1. Nb3V(110) slab (Fm-3m), slab thickness = 6.8 Å: optB88-vdW work function 4.29 eV
2. Li2BaMg2Si2 (R-3m), Au substituting for Li, 1 in 14: HSE06 substitution energy -0.31 eV